DFT results

We ran r²SCAN on a (0 1 0)-oriented surface of BiInO4 (space group Cmmm) (film thickness 10.6 Å) and found that its calculated smallest direct gap is 0.493 eV.
We ran r2SCAN+D3(BJ) on the (10-10) surface of Ti2Cu3Al (space group P63/mmc) (12.8 Å film) and found that its net moment is 0.5 μB per atom.
We ran HSE12 on an Ag dopant on a Rh site in RhMoZrHf (space group P4mm) (1 out of 8) and found that its density of states within about 0.4 eV of the Fermi level is 0.540 states/eV per atom.
We ran PET-OMat-S (machine-learned potential) on ZnAu5Pd2 (space group Pbam) and found that its energy of formation is -0.2 eV per atom.
We ran LDA on GaRh6Sc5 (space group Immm) and found that its density of states within about 0.4 eV of the Fermi level is 0.359 states/eV per atom.
We ran GGA-PBEsol on NbTi2Sb (space group P4/mmm) and found that its elastic constant C13 is 82.91 GPa, its elastic constant C33 is 278.3 GPa, its elastic constant C44 is 75.52 GPa, its Poisson's ratio (Hill average) is 0.279, its longitudinal speed of sound in a polycrystal is 5.690 km/s and its transverse speed of sound in a polycrystal is 3.153 km/s.
When an isolated sheet of ZrCl (space group P-3m1) (1 ML) is calculated with HSE06+D3(BJ), the work function is 4.4 eV.
When a neutral Ga-on-As antisite (site 2 of 3) in Ga8P3As5 (space group P2) (32-atom cell) is calculated with r2SCAN+D3(BJ) (remark: doubtful: the moment doesn't fit the electron count, so bands are partly filled on this k-mesh), the net spin moment of the cell is 1.037 μB and the largest spin moment on one atom is 0.137 μB.
We ran PET-MAD-S 1.6 (machine-learned potential) on a (1 0 0)-oriented surface of Rh3RuHf4 (space group I4/mmm) (film thickness 6.8 Å) and found that its surface energy is 1.9 J/m².
We ran HSE12+SOC on a neutral vacancy on the La sublattice in Al2LaSi2 (space group P-3m1) (45 atoms/cell) and found that its density of states within about 0.4 eV of the Fermi level is 0.236 states/eV per atom.
When a neutral Mg vacancy in MgRuO4 (space group Pnc2) (24-atom cell, from the pure elements) is calculated with TM (remark: doubtful: it includes the strain energy of another functional's geometry), the defect formation energy is 6.5 eV.
When ZnCd4SSe4 (space group R3m) is calculated with GGA-PBEsol, the shear modulus (Hill average) is 17.41 GPa, the Young's modulus (Hill average) is 47.28 GPa, the elastic constant C11 is 82.18 GPa, the elastic constant C12 is 42.39 GPa and the elastic constant C13 is 39.24 GPa.
When CrCo2S4 (space group P-42m) is calculated with HSE06 (remark: doubtful), the net moment is 0.6 μB per atom.
When the (11-20) surface of La2Ni2GeSi (space group P-6m2) (4.1 Å film) is calculated with r²SCAN, the density of states within about 0.2 eV of the Fermi level is 1.099 states/eV per atom.
We ran r2SCAN+D3(BJ)-ATM on Al2CuAu4Mg (space group R-3m) and found that its volume is 16 Å³ per atom.
We ran GGA-PBEsol on a (1 1 0)-oriented surface of Cu3NiPt2 (space group C2/m) (film thickness 10.1 Å) and found that its density of states within about 0.2 eV of the Fermi level is 0.856 states/eV per atom.